First-principles data

[DFT-HSE06] Ru3Ir [P-6m2], (11-20) surface, 5.4 Å film (remark: doubtful: it includes the strain energy of another functional's geometry): surface energy σ = 3.74 J m-2
[DFT (LDA)] Rh₃Ga [Pm3̄m, cubic], (111) slab, slab thickness = 6.6 Å: surface energy σ = 1.91 J m-2
[DFT-r2SCAN] ordered InP₀.₅As₀.₅ [Pca2₁, orthorhombic], (100) slab, slab thickness = 10.9 Å: surface energy σ = 0.54 J m-2
[DFT-PBEsol] ZrMoN₂ [Pnma, orthorhombic], (010) slab, slab thickness = 7.6 Å: surface energy σ = 2.52 J m-2
[EAM (force field)] Pd₄Au₅ [I4/mmm, tetragonal], (100) slab, slab thickness = 12.8 Å: surface energy σ = 1.41 J m-2
[DFT-HSE06] Li₂AcBS₄ [I4̄2m, tetragonal], (100) slab, slab thickness = 6.3 Å: surface energy σ = 0.68 J m-2
[SevenNet-l3i5 (machine-learned potential)] Sc₂NbZn [P4/mmm, tetragonal], (110) slab, slab thickness = 8.7 Å: surface energy σ = 0.59 J m-2
[DFT-HSE06] PbHg₄Se₅ [Imm2, orthorhombic], (100) slab, slab thickness = 4.4 Å: surface energy σ = 0.11 J m-2
[r2SCAN+rVV10] Co3CuAl2 [P4mm], (110) surface, 7.9 Å film (remark: doubtful: it includes the strain energy of another functional's geometry): surface energy σ = 2.03 J m-2
[HSE12s] CaScPt₂Ga₂ [P3̄m1, trigonal], (112̄0) slab, slab thickness = 8.7 Å (remark: doubtful: it includes the strain energy of another functional's geometry): surface energy σ = 1.37 J m-2
[DFT-r2SCAN] LaRhGeO [P4/nmm, tetragonal], (100) slab, slab thickness = 10.3 Å: surface energy σ = 1.36 J m-2
[DFT (LDA)] YAuAgIn [F4̄3m, cubic], (110) slab, slab thickness = 4.9 Å (remark: doubtful: it includes the strain energy of another functional's geometry): surface energy σ = 1.39 J m-2